First-principles data

hybrid DFT (HSE06) predicts that hafnium aluminum carbide (Hf2Al2C) (R-3m) has a computed Eg of 0.0 eV.
DFT (PBEsol) predicts that Ba4Cu2OS5 (C2/m) has an average distance from the Ba site to its 7 nearest neighbors of 3.084 Å.
Experimentally, CIN (R3m) has a formation enthalpy of 169 kJ/mol (298 K). DFT-LDA predicts that CIN (R3m) has a ΔEf of 0.4 eV per atom.
r²SCAN+D3(BJ) gives C14H10Br4FeS9 (P-1) a magnetic moment of 0.1 μB/atom.
DFT (r2SCAN) gives BeCd5S4Te2 (P3m1) a Voigt–Reuss–Hill shear modulus of 17.75 GPa, an aggregate Young's modulus Y (VRH) of 48.09 GPa, an elastic constant C11 of 77.98 GPa, an elastic constant C12 of 42.58 GPa and an elastic constant C13 of 38.93 GPa.
DFT (PBEsol) predicts that Fe2Co2Pd3 (R3m) (+2.4% biaxial strain in the (0001) plane) has an εzz (z normal to the (0001) plane) of -2.178 %.
PBEsol+DMFT gives BCSi2Ti6 (C2/m) ((001) in-plane biaxial strain of +1%) a maximum dynamically screened moment of a d shell in the paramagnetic state of 0.143 μ_B, a largest instantaneous d-electron local moment of 1.602 μ_B and a quasiparticle mass enhancement factor m*/mb of 1.149.
hybrid DFT (HSE06) predicts that Rb4SeTe3 (Pm) ((001) in-plane biaxial strain of +3%) has a lattice constant a of 6.146 Å, a cell length b of 4.969 Å, a lattice parameter c of 10.82 Å, a crystallographic density Dx of 4.040 g/cc, a mean distance to the closest neighbouring atom of 3.170 Å and a smallest first-neighbour distance of rubidium of 3.503 Å.